Simulation summary

r²SCAN+SOC gives Au substituting for Ti in delta′-Ti2N (I41/amd) (1 in 20) (remark: doubtful: it includes the strain energy of another functional's geometry) a substitution energy of 3.41 eV.

r²SCAN+rVV10 gives Ir incorporated on the Co sublattice (IrCo) in Hf<sub>4</sub>CoBi<sub>2</sub> (C2/c) (1 out of 4) (remark: doubtful: it includes the strain energy of another functional's geometry) a substitution energy of -1.36 eV.

DFT (PBEsol) gives Ba incorporated on the La sublattice (BaLa) in monoclinic lanthanum tantalate (P2<sub>1</sub>/c) (1 out of 4) a substitution energy of 4.24 eV.

HSE06 hybrid DFT predicts that Gd substituting for Ti (12-fold site) in Ti5Se4 (I4/m) (1 in 15) (remark: doubtful) has a substitution energy of 0.43 eV.

MACE-MPA-0 (machine-learned potential) gives P substituting for Si (site 1 of 4) in Ge3Si (P3m1) (1 in 12) a substitution energy of 0.00 eV.

SevenNet-0 (machine-learned potential) predicts that Be incorporated on the Co sublattice (BeCo) in L12 TaCo<sub>3</sub> (Pm-3m) (1 out of 24) has a substitution energy of 0.25 eV.

DFT (PBEsol) predicts that K incorporated on the Ba sublattice (KBa) (site 1 of 2) in Ba<sub>3</sub>Fe<sub>2</sub>ZnO<sub>9</sub> (P-3m1) (1 out of 6) (remark: doubtful: two programs disagree under PBEsol) has a substitution energy of 4.52 eV.

r2SCAN meta-GGA gives Re substituting for Mn in Mn2Fe4PdNi5 (P2/m) (1 in 4) (remark: doubtful) a substitution energy of 1.33 eV.

vdW-DF3-opt1 gives P substituting for Sb in YCd2SbO6 (R3) (1 in 4) (remark: doubtful: it includes the strain energy of another functional's geometry) a substitution energy of -0.82 eV.

vdW-DF2 gives Si incorporated on the Al sublattice (SiAl) in purple plague (AuAl<sub>2</sub>) (1 out of 16) (remark: doubtful: it includes the strain energy of another functional's geometry) a substitution energy of 1.48 eV.

vdW-DF-cx gives Ni substituting for Zn (site 5 of 5) in Cd3Zn5O8 (P3m1) (1 in 15) (remark: doubtful: it includes the strain energy of another functional's geometry) a substitution energy of 2.44 eV.

r2SCAN meta-GGA gives Cd substituting for In (site 7 of 7) in In7AsSb6 (Cm) (1 in 21) a substitution energy of 0.72 eV.

HSE06 hybrid DFT predicts that Si incorporated on the Ge sublattice (SiGe) in Hf<sub>3</sub>GeO<sub>8</sub> (I-42m) (1 out of 4) has a substitution energy of -3.10 eV.

r2SCAN meta-GGA predicts that a substitutional tellurium impurity at the astatine site in tetragonal Fr2LiYAt6 (I4/mmm) (1 in every 18 substituted) has a substitution energy of 1.96 eV.

HSE06 hybrid DFT gives Al incorporated on the Si sublattice (AlSi) (site 3 of 6) in ordered Ge<sub>0.25</sub>Si<sub>0.75</sub> (P3m1) (1 out of 24) (remark: doubtful: it includes the strain energy of another functional's geometry) a substitution energy of 0.98 eV.

HSE06 hybrid DFT gives Bi incorporated on the Sb sublattice (BiSb) in NbSiSb (P4/nmm) (1 out of 8) (remark: doubtful: it includes the strain energy of another functional's geometry) a substitution energy of 0.85 eV.